1. 5-layer stack of BN in Ab Bc Ab Ba Ac stacking, bottom-up stacking notation, uppercase anions: r2SCAN+rVV10 (remark: not checked against measurements) V_5 − V_4 (mean electrostatic potential at each layer's atoms, layers numbered from the bottom) 91.0 mV, interlayer charge transfer (electrons moving from layer 4 up to layer 5) -2.97 ×10¹² cm⁻²
2. slab model of the monoclinic ZrO2 (001) surface (P21/c, free-standing, 6 cation layers), 2 O removed per 27 Å² of each surface, with 2 F added in place of each: one-shot HSE06 on r2SCAN+rVV10 orbitals and geometries (remark: not checked against measurements) surface energy σ (mean of both faces, relative to the crystal and free HF and H2O at 0 K) -0.97 J/m2, E_form referenced to monoclinic P21/c bulk and free molecular HF and H2O at 0 K -270.5 meV per cation, oxygen-to-fluorine substitution energy of the bare film per O replaced by 2 F (reactant HF, byproduct H2O, negative if favorable) -2.048 eV, ionisation energy change ΔIE from the bare film (bulk band-edge reference, two-face average) 1.71 eV
3. PtCl2(CO)2/SiCl4/H2 thermal ALD process for PtSi on Si-terminated PtSi(011) (b < a < c), doses: 10 Pa for 2 s then 100 Pa for 10 s then 100 Pa for 10 s, with 5 s purges: a mean-field microkinetic model on r2SCAN+rVV10//rev-vdW-DF2 (worse than guessing on published processes) (remark: this model missed its lab check; growth from the precursor alone may be false; the model has no sink for the precursor's carbon, so any that stays limits growth; some by-products' volatility is assumed; saturation is unsure, as dense layers rebuild the surface; no growth of PtSi; that may be false, as this functional puts deposition too far uphill; not yet steady) net per-cycle Pt growth at 300 °C 0.0084 atoms/nm², net per-cycle Si growth at 300 °C 0.00 atoms/nm²
4. attack of H3PO4(aq) that breaks the Si–N bond of Si(NH2)F2-NHSiH3 (a cluster representing silicon nitride), associative pathway, 3 additional explicit waters, etchant concentration 1 mol/L: LC-ωPBE-D3(BJ)/SMD//B3LYP-D4 (remark: this method missed its lab check; the vibrations don't confirm a saddle) activation free energy from the separated reactants to the first transition state (Si–O bond formation) at 25 °C 34.1 kJ mol⁻¹
5. bare W(110) surface, reaction [C5H7O2]* + Hf(NMe2)4 → NMe2* + [C5H7O2]Hf(NMe2)3* (Hf(NMe2)4 = tetrakis(dimethylamido)hafnium) at a full inhibitor layer of acetylacetone (enol) (bound by Hacac → C5H7O2* + ½ H2; 2.7 per nm²), 1.48 nm² supercell, gas pressure 10 Pa: transition-state theory on r2SCAN+rVV10 (remark: not checked against measurements; from a constrained structure, not a true saddle; the final products' energy is unknown; with estimated vibrations) log10(net TOF / s⁻¹) at 150 °C, without competing reactions -33.9, log10(net TOF / s⁻¹) at 250 °C, without competing reactions -28.7, log10(net TOF / s⁻¹) at 350 °C, without competing reactions -25.2
6. EtOH adsorbed on bare wurtzite ZnO(10-10), adsorbed without dissociation, 0.75/nm²: r2SCAN+rVV10 surface deformation energy 0.27 eV, adsorbate distortion energy 0.14 eV, interaction energy (E_int) of the distorted fragments, adsorbate and surface -1.98 eV, dispersion component of the adsorption energy from the nonlocal correlation functional -0.26 eV
7. a shorted capacitor of wurtzite Ga0.67Sc0.33N (0001) between N-ended TiN(111) electrodes, 8 cation planes thick, ordered alloy with zigzag chains of the rarer cation, rock-salt TiN strained to fit the film, abrupt single-domain model, planes counted from the interface that the polarization points away from: r2SCAN+rVV10 (remark: not checked against measurements) average Bader charge of the cations in cation plane 7 1.70 e, average Bader charge of the cations in cation plane 8 1.73 e
8. the reaction Ni(Cp)* → Ni* + (Cp)* on Al/Ni-terminated NiAl(110) precovered with 2.4 Ni(Cp) per nm², 1.64 nm² cell: harmonic transition-state theory on r2SCAN+rVV10//rev-vdW-DF2 (remark: the same calculation in rev-vdW-DF2 missed its lab check on clean surfaces' barriers; the barrier may be too high, as the path starts above the reactants' lowest state; the saddle has no imaginary mode on a rigid slab; a lower path may have been missed; DFT didn't follow the whole path) log10 kf(200 °C) in s⁻¹ -3.5, log10 kf(300 °C) in s⁻¹ -0.6, log10 kf(400 °C) in s⁻¹ 1.5, log10 of the reverse rate coefficient in s⁻¹ per surface site at 300 °C, for unit coverages of the reacting species 5.8